gas-phase dissociation Ti(SiH3)(OMe)3⁺ (rearranged) → Ti(SiH3)(OMe)2 + OCH3⁺ (rearranged); ωB97M-V//ωB97X-D3(BJ) (remark: not checked against measurements); fragmentation energy at 0 K: 5.22 eV
the gas-phase dissociation WCp(NO)⁻ → WCp⁻ + NO; ωB97M-V//ωB97X-D3(BJ) (remark: not checked against measurements; a ground state's spin is unsure); fragmentation energy at 0 K: 4.23 eV
gas-phase unimolecular decomposition of the RuF(CO)₂ cation to the RuF(CO) cation and neutral CO; ωB97M-V//ωB97X-D3(BJ) (remark: not checked against measurements; unsure, as CCSD(T) disagrees; a ground state's spin is unsure); fragmentation energy at 0 K: 1.67 eV
gas-phase dissociation HfMeCl3⁻ → HfMeCl2 + Cl⁻; ωB97M-V//ωB97X-D3(BJ) (remark: not checked against measurements); fragmentation energy at 0 K: 2.63 eV
gas-phase dissociation MgCl(OSiMe3)⁺ → Mg(OSiMe3) + Cl⁺; ωB97M-V//ωB97X-D3(BJ) (remark: not checked against measurements); fragmentation energy at 0 K: 8.89 eV
dissociation of RuClBr₂⁻ into RuBr₂⁻ and Cl in the gas phase; ωB97M-V//ωB97X-D3(BJ) (remark: not checked against measurements); fragmentation energy at 0 K: 3.40 eV
gas-phase dissociation Ir(acac)(cod)⁻ → Ir(cod)⁻ + acac, acac: acetylacetonato, cod: 1,5-cyclooctadiene; ωB97M-V//ωB97X-D3(BJ) (remark: not checked against measurements); fragmentation energy at 0 K: 4.97 eV
dissociation of gaseous ZrH₃(SH)⁻ into ZrH₃ and SH⁻; ωB97M-V//ωB97X-D3(BJ) (remark: not checked against measurements); fragmentation energy at 0 K: 2.96 eV
reaction CH₂Br₂⁺(g, rearranged) → CH₂Br(g) + Br⁺(g); ωB97M-V//ωB97X-D3(BJ) (remark: not checked against measurements); fragmentation energy at 0 K: 4.34 eV
TiCl₃⁻ + OAc dissociation channel of gas-phase TiCl₃(OAc)⁻; ωB97M-V//ωB97X-D3(BJ) (remark: not checked against measurements); fragmentation energy at 0 K: 4.62 eV
gas-phase dissociation ZnMe(NC4H8)⁻ → ZnMe⁻ + NC4H8, ligand: pyrrolidino; ωB97M-V//ωB97X-D3(BJ) (remark: not checked against measurements; the ion is at best metastable); fragmentation energy at 0 K: 1.80 eV
gas-phase dissociation AsHMe⁻ → AsMe + H⁻; ωB97M-V//ωB97X-D3(BJ) (remark: not checked against measurements); fragmentation energy at 0 K: 3.01 eV
gas-phase dissociation Zr(SiMe3)Cl3⁺ → Zr(SiMe3)Cl2 + Cl⁺; ωB97M-V//ωB97X-D3(BJ) (remark: not checked against measurements); fragmentation energy at 0 K: 10.34 eV
gas-phase dissociation Pt(MeCp)Me2⁻ → PtMe2 + MeCp⁻; ωB97M-V//ωB97X-D3(BJ) (remark: not checked against measurements); fragmentation energy at 0 K: 2.33 eV
gas-phase cleavage of the parent ion InHI⁺ into the fragment ion InI⁺ and atomic H; ωB97M-V//ωB97X-D3(BJ) (remark: not checked against measurements); fragmentation energy at 0 K: 2.62 eV
the gas-phase dissociation RuCpCl(CO)2⁺ → RuCpCl(CO) + CO⁺; ωB97M-V//ωB97X-D3(BJ) (remark: not checked against measurements); fragmentation energy at 0 K: 7.73 eV
gas-phase cleavage of the parent ion VO₂Br⁺ into the fragment ion VOBr⁺ and atomic O; ωB97M-V//ωB97X-D3(BJ) (remark: not checked against measurements; unsure, as CCSD(T) disagrees); fragmentation energy at 0 K: 3.08 eV
H⁻ formation from gas-phase GaH₂(PH₃)⁻ by neutral loss of GaH(PH₃); ωB97M-V//ωB97X-D3(BJ) (remark: not checked against measurements); fragmentation energy at 0 K: 2.07 eV
gas-phase dissociation IrCp(N2)⁺ → IrCp⁺ + N2; ωB97M-V//ωB97X-D3(BJ) (remark: not checked against measurements); fragmentation energy at 0 K: 1.21 eV
gas-phase dissociation SnMeCl3⁻ → SnMeCl2 + Cl⁻; ωB97M-V//ωB97X-D3(BJ) (remark: not checked against measurements); fragmentation energy at 0 K: 1.95 eV
gas-phase dissociation guan⁺ (rearranged) → (CH3)2NC(N)NCH(CH3)2⁺ (rearranged) + iPr, parent molecule: the neutral radical of the N,N'-diisopropyl-2-dimethylamidoguanidinato ligand; ωB97M-V//ωB97X-D3(BJ) (remark: not checked against measurements); fragmentation energy at 0 K: 2.61 eV
the gas-phase dissociation ZrCl4(OMe2)⁺ → ZrCl4 + Me2O⁺; ωB97M-V//ωB97X-D3(BJ) (remark: not checked against measurements); fragmentation energy at 0 K: 0.69 eV
gas-phase dissociation Ru(Me-amd)2(CO)⁻ (rearranged) → Ru(Me-amd)2⁻ + CO, Me-amd: N,N'-dimethylacetamidinato; ωB97M-V//ωB97X-D3(BJ) (remark: not checked against measurements; far from the other functionals; the double hybrid and the other functionals disagree); fragmentation energy at 0 K: 2.12 eV
Br⁻ formation from gas-phase MoO₂Br₂⁻ by neutral loss of MoO₂Br; ωB97M-V//ωB97X-D3(BJ) (remark: not checked against measurements); fragmentation energy at 0 K: 3.07 eV